DFT results

Crystal, Space group, Case, Functional, Remark, Energy of substitution [eV]
Ba2 Cu1 Sn4 Zn3, C222, "Al dopant on a Sn site (Al_Sn) (site 1 of 3), substitution level 1/12", DFT-PBEsol, doubtful, 0.4
molybdenum diphosphide, Cmc21, "Pt dopant on a Mo site (Pt_Mo), substitution level 1/12", DFT-r2SCAN, -, 2.2
Mg2AgInS4, I-42m, "Sb substituting for Mg, 1 in 10", DFT-HSE06, doubtful: it includes the strain energy of another functional's geometry, 5.4
Ga7AlP4As4, P3m1, "Ge substituting for As (site 4 of 4), 1 in 12", DFT-PBEsol, -, 1.1
C1 Ge1 Si2, Pmc21, "Al dopant on a Si site (Al_Si) (site 1 of 4), substitution level 1/16", MACE-MPA-0 (machine-learned potential), doubtful: it relaxed to a cell whose proportions differ from the given one's by over 8%, -0.7
Hf1 Pd4 Sc1 Si2, Amm2, "As dopant on a Si site (As_Si) (next to 6 Pd and 3 Sc), substitution level 1/8", DFT-PBEsol, -, 0.4
MgAg2SnSe4, I-42m, "Mn substituting for Ag, 1 in 10", r²SCAN+rVV10, -, -0.7
CrWN2, Cm, "In substituting for Cr, 1 in 8", DFT-HSE06, doubtful: it includes the strain energy of another functional's geometry, 2.8
Bi2 Br1 Eu1 O4, P4/mmm, "Ti dopant on a Eu site (Ti_Eu), substitution level 1/4", DFT-HSE06, doubtful: it includes the strain energy of another functional's geometry, 1.8
Au1 In5 La1, P4/mmm, "Pb dopant on an In site (Pb_In) (12-fold site), substitution level 1/20", r²SCAN+rVV10, doubtful, 0.1
Al1 C2 Ta1, P3m1, "Si dopant on an Al site (Si_Al), substitution level 1/9", MACE-MPA-0 (machine-learned potential), doubtful, 0.4
Ga1 In5 Sb6, Cm, "Te dopant on a Sb site (Te_Sb) (site 4 of 6), substitution level 1/18", PET-OMAD-S+D3(BJ) (machine-learned potential), -, -0.5
In1 S6 Ti3, P-3m1, "Cl dopant on a S site (Cl_S) (site 1 of 3), substitution level 1/24", DFT-r2SCAN, doubtful: it includes the strain energy of another functional's geometry, -0.3
Hf1 N3 Ti2, P4/nmm, "C dopant on a N site (C_N) (next to 6 Ti), substitution level 1/24", DFT-HSE06, doubtful: it includes the strain energy of another functional's geometry, 1.2
TlGaF6, R-3, "Ge substituting for Tl, 1 in 4", PET-OMat-S (machine-learned potential), -, -1.9
Nb1 Pt1 S4, P-3m1, "Br dopant on a S site (Br_S) (next to 3 Nb), substitution level 1/16", MACE-MPA-0 (machine-learned potential), doubtful: it includes the strain energy of another functional's geometry, -0.6
Cu3Au-type Ni3In, -, "Ru dopant on an In site (Ru_In), substitution level 1/8", AM05, doubtful: it includes the strain energy of another functional's geometry, 0.4
SrBi2O6, P-31m, "Ti substituting for Bi, 1 in 6", r²SCAN+D3(BJ)-ATM, -, -4.9
stannite copper cadmium tin sulphide, -, "vanadium dopant on a Cd site, substitution level 1/4", DFT-PBEsol, -, 0.2
yuanjiangite (AuSn), -, "Cu dopant on an Au site (Cu_Au), substitution level 1/16", SevenNet-l3i5 (machine-learned potential), -, 0.4
CdHgZn2Te4, R3m, "B substituting for Zn (site 2 of 2), sublattice concentration 1/8", N12, doubtful: it includes the strain energy of another functional's geometry, 3.3
Ca2 Ir1 Ru1 Sn4, Amm2, "Sr dopant on a Ca site (Sr_Ca) (next to 3 Ir and 10 Sn), substitution level 1/8", DFT-PBEsol, -, 0.2
Ag1 Al7 Ca2, P-4m2, "Li dopant on an Ag site (Li_Ag), substitution level 1/4", DFT-HSE06, -, 0.2
Bi3 S3 Se1, P21/m, "P dopant on a Se site (P_Se), substitution level 1/4", DFT-HSE06, doubtful, 0.4